tetragonal K2TaAlO6 (potassium tantalum aluminum oxide) (I4/mmm) | HSE | density of states within about 0.4 eV of the Fermi energy 0.478 states/eV per atom
rhombohedral Pt-Au-Sn compound Pt3AuSn8 (R-3), at 4.5 GPa | mBEEF | density of states within about 0.4 eV of the Fermi energy 0.465 states/eV per atom